DFT results

CsZr2Cl7 (space group P21/m); r²SCAN+rVV10; first-neighbor distance r(Zr–Cl): 2.40 Å; first-neighbor distance r(Cs–Cl): 3.56 Å
Sr3Pd2Sb4 (space group C2/m); r²SCAN+rVV10; first-neighbor distance r(Pd–Sb): 2.57 Å; first-neighbor distance r(Sr–Pd): 3.30 Å; first-neighbor distance r(Sr–Sb): 3.38 Å